First-principles data

| compound | symmetry | functional | V/N [Å³/atom] |
|---|---|---|---|
| Ca6SnSiO2 | I4/mmm | PBEsol | 21.1 |
| Ni6PdPt5 | Immm, #71 | EAM (force field) | 12.7 |
| NiHfSi2 | P4/nmm, #129 | r²SCAN | 14.8 |
| MgCa2O3 | P-3m1, #164 | HSE06 | 12.3 |
| Y8P4Te3Se | Imm2, #44 | r²SCAN | 25.4 |
| InBP2 | R3m, #160 | r²SCAN | 18.3 |
| Ag2TeS | Cmc2_1, #36 | PBEsol | 23.6 |
| CoPt7Ge4 | Pm | PET-OMat-S (machine-learned potential) | 15.4 |